Simulation summary

- amorphous form of Ga₂O₃, Ga atom (bonded to 5 O; 2.65 Å from the defect) at an O vacancy holding one H (charge -1; as H on metal; the missing O was bonded to 4 Ga; nearest metals Ga at 1.2 Å, Ga at 1.5 Å, Ga at 3.2 Å, Ga at 3.4 Å and Ga at 3.4 Å): DFT-r2SCAN (remark: such values missed their lab check; a learned potential made the glass; metals trap two of the electrons, and in HSE06 such forms are almost never as stable as charge +1) ⁷¹Ga QCC (C_Q) 22.9 MHz, quadrupolar asymmetry parameter η_Q 0.28
- gas-phase reaction GaI3 → GaI2 + I: PBE0-D3(BJ) (remark: not checked against measurements) BDE at 298 K 262.1 kJ/mol, reaction entropy ΔS_r (298 K, 1 bar) 144 J/(mol K)
- In-Ga-Zn oxide (amorphous, 1:2:1 metal atomic ratio), In atom (neighbours O at 2.08, 2.12, 2.12, 2.18 and 2.23 Å; nearest metal Ga at 2.92 Å; 4.0 Å from the defect) at an O vacancy (charge +1; the missing O was bonded to 1 In, 1 Ga and 1 Zn; nearest metals In at 1.9 Å, Zn at 2.0 Å, Ga at 2.6 Å, Ga at 3.7 Å and Ga at 3.9 Å): LAK on r2SCAN geometries (remark: a learned potential made the glass; this form is never the stable one in HSE06) integrated s spin density within the atom's PAW sphere 0.001 electrons, p-projected spin density integrated over the atomic PAW sphere 0.000 electrons, d-projected spin population within the atomic PAW sphere 0.000 electrons
- MoF₆ on Si-terminated tetragonal MoSi₂(112): RPBE//rev-vdW-DF2 (remark: the same calculation in rev-vdW-DF2 missed its lab check) adsorption energy (negative values indicate binding) -1.92 eV, E_f [reference phases: Mo(s), HF(g), H₂(g)] -3.06 eV
- gas-phase dissociation TaCl4(SMe)⁻ → TaCl3(SMe) + Cl⁻: ωB97M-V//ωB97X-D3(BJ) (remark: not checked against measurements) energy of dissociation at 0 K 2.58 eV
- exit-channel complex of the gas-phase Al(CH₃)₂Cl + Si₂H₆ → Al(SiH₃)(CH₃)₂ + SiH₃Cl silylation, in the singlet electronic state: ωB97X-D3(BJ) relative entropy at 298 K and 1 bar (vs. separated reactants) -143.6 J/(mol K), Hirshfeld charge of the first reactant fragment -0.03 e
- the reaction NbCp(CO)4* + H* → Nb(CO)4* + CpH* on Si-terminated NbSi2(10-12): RPBE//rev-vdW-DF2 (remark: the saddle is only one stage's, and another may be higher; the barrier may be far too high, as the path may not begin at the reactant's lowest pose; DFT didn't follow the whole path) E_a relative to separately adsorbed reactants 1.72 eV
- densified a-SiO₂, reaction Si-O + H2O → Si-OH + H-O of one molecule with one Si-O bond, a single typical 1.63 Å bond between the attacked Si (bound to 4 O) and the leaving O (bound to 2 Si, bond angle 131°): rev-vdW-DF2 on r2SCAN+rVV10 geometries (remark: the same calculation in r2SCAN+rVV10 missed its lab check on reaction energies; the glass is a bond-switching model; the attacked bond doesn't fully break) ΔE_r with respect to the isolated gas molecule and the empty glass host (exothermic if < 0) 0.80 eV
- MoO2Br2 adsorbed on Si-terminated Mo3Si(110): r2SCAN+rVV10//rev-vdW-DF2 (remark: the same calculation in rev-vdW-DF2 missed its lab check) adsorption energy (negative values indicate binding) -3.62 eV, formation energy w.r.t. Mo(s) + HBr(g) + H₂O(g) + H₂(g) -4.08 eV
- gaseous SiEtF3, name: ethyltrifluorosilane: PBE0-D3(BJ)//ωB97X-D3(BJ) (remark: this method's mean absolute error is over its lab check's limit; the ion is at best metastable; a dipole-bound anion wouldn't show in this basis) electron affinity E(optimized neutral) − E(optimized anion) -0.81 eV
- Cu(100) with 8.9×10¹⁴ cm⁻² F adsorbed on the terrace, etch step *CuF + *F → CuF2(g) (the Cu is an adatom, and takes F from the terrace), surface area of 1.01 nm² per cell: RPBE//r2SCAN+rVV10 (remark: not checked against measurements; the open-shell product is less sure; the saddle may be that of another motion) overall barrier including desorption (largest rise from any state to a later one) 1.52 eV
- NH₂/NH-terminated amorphous Si₃N₄ (4.3 NH₂/nm², 4.3 NH/nm²), reaction [C4H10O3Si]H* + Ru(EtCp)2 → [C4H10O3Si]Ru(EtCp)* + EtCpH (Ru(EtCp)2 = bis(ethylcyclopentadienyl)ruthenium) at a full inhibitor layer of butyltrihydroxysilane (bound by Si(nBu)(OH)3 + NH2* → SiC4H11O3* + NH3; 3.4 per nm²), less one molecule per cell,, 10 Pa gas pressure, 1.16 nm² cell: transition-state theory on HSE06-D3(BJ)//r2SCAN+rVV10 (remark: not checked against measurements; its edge-sharing tetrahedra may be unusually reactive; one patch of a glass that a learned potential made; the product can fall back, so it assumes a further step that takes 1 s; the reference layer relaxed to a lower form; the slab has a lower form; with estimated vibrations) lg(r_net / s⁻¹) per site, competing pathways excluded, T = 150 °C -20.0, lg(r_net / s⁻¹) per site, competing pathways excluded, T = 250 °C -15.6, lg(r_net / s⁻¹) per site, competing pathways excluded, T = 350 °C -12.5
- bare Mo(110), reaction Mo(cht)(CO)3 → Mo(cht)(CO)3* (between the inhibitors; Mo(cht)(CO)3 = tricarbonyl(cycloheptatriene)molybdenum) at a full inhibitor layer of ethanol (bound by EtOH → C2H5O* + ½ H2; 5.9 per nm²), 1.54 nm² cell: r2SCAN+rVV10 (remark: not checked against measurements; the inhibitors move aside, over an unknown barrier) ΔE_rxn (separated reactants → adsorbed products) -2.95 eV
- H:Si(001)-2×1, reaction GaCH3(g) + H* → GaH(CH3)* (insertion in a surface bond) at a surface Si atom, in-plane supercell area of 2.36 nm²: transition-state theory on HSE06-D3(BJ)//r2SCAN+rVV10 (remark: not checked against measurements) base-10 logarithm of the forward reaction rate constant (s⁻¹) from the adsorbed complex at 800 °C 7.5, base-10 logarithm of the forward reaction rate constant (s⁻¹) from the adsorbed complex at 1000 °C 8.2
- RhCl(CO)₂* dissociation to Rh(CO)₂* + Cl* on CH₃/Rh(111) with 6.0 CH₃ species/nm², in-plane cell area 1.01 nm²: harmonic transition-state theory on rev-vdW-DF2 (remark: this method missed its lab check on clean surfaces' barriers; the layer rearranges into a higher form than its reference, and a lower one may exist; the search may have missed a lower arrangement of the layer; may be too fast, as any rise to the separated fragments isn't counted) log10(k_f/s⁻¹) at 200 °C 7.8, log10(k_f/s⁻¹) at 300 °C 8.8, log10(k_f/s⁻¹) at 400 °C 9.4, common logarithm of the reaction probability per surface collision from the gas phase at 300 °C, layer blocking not included 0.0
- α-Al₂O₃ (R-3c), La dopant on an Al site (La_Al), 1×10²⁰ cm⁻³ neutral defects, La displaced from the lattice site after relaxation: PBEsol (partly with r2SCAN force constants) + T-matrix and Boltzmann transport (remark: the same calculation in r2SCAN missed its lab check) mean defect-induced phonon scattering rate at 2 THz 3.2 ns⁻¹, mean defect-induced phonon scattering rate at 3 THz 73 ns⁻¹, mean defect-induced phonon scattering rate at 4 THz 350 ns⁻¹, mean defect-induced phonon scattering rate at 6 THz 120 ns⁻¹, mean defect-induced phonon scattering rate at 8 THz 150 ns⁻¹, mean defect-induced phonon scattering rate at 12 THz 220 ns⁻¹
- 4H-SiC (P63mc), O on C's site, 4H polytype, charge +1, spin 1/2, on the hexagonal site of C, about Cs symmetry, nucleus: Si with 4 C at 1.87 to 1.89 Å, 2.89 Å from the atom with the most spin: PBEsol on HSE06 geometries (remark: the isotropic part lacks core polarization) A_iso(²⁹Si) -16.5 MHz, axial spin-dipolar term b of the ²⁹Si A-tensor (A∥ = a_iso + 2b) -1.44 MHz
- gaseous Ni(CO)3(NMe3), name: tricarbonyl(trimethylamine)nickel: binary-encounter-Bethe (BEB) theory on Hartree-Fock orbitals with an ωB97M-V threshold (remark: not checked against measurements; its ionization threshold is unsure; Hartree-Fock's electronic state may differ from DFT's) electron-impact TICS at 8 eV 0.0673 Å², electron-impact TICS at 10 eV 0.294 Å², electron-impact TICS at 12 eV 0.663 Å², electron-impact TICS at 15 eV 1.48 Å², electron-impact TICS at 20 eV 4.60 Å², electron-impact TICS at 30 eV 11.1 Å²
- PF₃ adsorbate on Ru(0001): rev-vdW-DF2 (remark: this method missed its lab check on binding energies) ΔG of adsorption at 200 °C and a pressure of 10 Pa, harmonic adsorbate model -0.54 eV, ΔG of adsorption at 300 °C and a pressure of 10 Pa, harmonic adsorbate model -0.29 eV, ΔG of adsorption at 400 °C and a pressure of 10 Pa, harmonic adsorbate model -0.05 eV
- amorphous HfO2 with 6.7 OH per nm², reaction O-H* + HfCp(NMe2)3 → O-Hf(C5H5)(NMe2)2* + HNMe2 (HfCp(NMe2)3 = (cyclopentadienyl)tris(dimethylamido)hafnium) at a full inhibitor layer of 2,2,6,6-tetramethyl-3,5-heptanedione (enol) (bound by Hthd + OH* → C11H19O2* + H2O; 1.7 per nm²), 1.19 nm² cell: r2SCAN+rVV10 (remark: not checked against measurements; from a constrained structure, not a true saddle; one patch of a glass that a learned potential made) transition-state energy referenced to the reactants at infinite separation 3.64 eV, ΔE‡ (from the adsorbed state) 4.41 eV, ΔE‡ shift of the TS level by the inhibitor (inhibited − uninhibited, best site on each) 5.37 eV
- Ir(111), with a quarter layer of O in fcc hollows (2×2), Cl atom (bonded to Zr, and to Ir of the surface; one of 2 alike) of intact adsorbed ZrCl4, coverage 0.98 per nm²: r2SCAN on r2SCAN+rVV10 geometries ground-state partial charge on Cl from Bader analysis -0.51 e, Bader charge on Cl in the core-hole state, including the charge of the hole 0.01 e, increase in the adsorbate's Bader electron population with the core hole (an overestimate of the charge transfer) 0.54
- the aqueous conversion of [Fe(C3H4N2)(H2O)5]²⁺ (octahedral, quintet, ligand bound by 1 ring N, protonated at ring N) to [Fe(C3H4N2)(H2O)4]²⁺ (trigonal bipyramidal, quintet, ligand bound by 1 ring N, protonated at ring N), balanced by liquid water; ligand, in any protonation state: imidazole: ωB97M-V/SMD//B3LYP-D4 with no outer waters (remark: not checked against measurements) standard Gibbs energy change (ΔG°, 25 °C) 10.6 kJ/mol
- amorphous In-Ga-Zn oxide (In:Ga:Zn = 3:2:1), O atom (bonded to 3 In; 3.07 Å from the defect) at an O vacancy (charge 0; the missing O was bonded to 2 In, 1 Ga and 1 Zn; nearest metals Zn at 1.7 Å, Ga at 1.7 Å, In at 2.6 Å, In at 3.0 Å and In at 3.7 Å): DFT-r2SCAN (remark: not checked against measurements; a learned potential made the glass; with the core hole its sign may differ) O 1s binding energy shift in the initial-state approximation, relative to the O mean in the pristine film -0.42 eV, initial-state O 1s core-level binding energy shift relative to the same atom in the defect-free structure 0.10 eV
- the gas-phase ion-pair formation e⁻ + AsHEt → AsH⁻ + C2H5⁺ + e⁻: PBE0-D3(BJ)//ωB97X-D3(BJ) (remark: not checked against measurements) thermochemical threshold at 0 K 9.51 eV